Calculated properties

[DFT (r2SCAN)] GaAl3N3P (space group Amm2, no. 38), -0.5% uniaxial deformation along [010]: lattice constant a = 3.293 Å, lattice constant b = 6.665 Å, lattice constant c = 9.263 Å, density = 3.654 g/cm³, mean distance to the nearest neighbour = 1.982 Å, shortest distance from P to its first shell of neighbours = 2.172 Å